Calculated properties

1. 2H-SnS₂ in P-3m1, #164, under +1.2% shear between [1-100] and [11-20]: HSE06+D3 mean distance to the nearest neighbour 2.548 Å, shortest distance from Sn to its first shell of neighbours 2.548 Å, longest distance from Sn to its first shell of neighbours 2.566 Å
2. tetragonal Hf₂GaRbO₆ in P4/mmm, #123, (110)-plane biaxial strain: +4.5%: DFT-LDA theoretical smallest direct gap 1.547 eV
3. Cd5BeS5Te in P3m1: GGA-PBEsol formation energy -0.54 eV/atom
4. CaPdP in Pmc21: DFT-LDA theoretical band gap 0.00 eV